DFT (r2SCAN) predicts that gallium monoarsenide [F-43m] (pure shear stress on the (001) plane in the [110] direction) has a distance between the Ga-As neighbours that the load stretches most (at 0% shear strain) of 2.455 Å, a distance between the Ga-As neighbours that the load stretches most (at 1.4% shear strain) of 2.463 Å, a distance between the Ga-As neighbours that the load stretches most (at 3.5% shear strain) of 2.475 Å, a distance between the Ga-As neighbours that the load stretches most (at 7% shear strain) of 2.497 Å, a distance between the Ga-As neighbours that the load stretches most (at 10.5% shear strain) of 2.522 Å and a distance between the Ga-As neighbours that the load stretches most (at 14% shear strain) of 2.549 Å.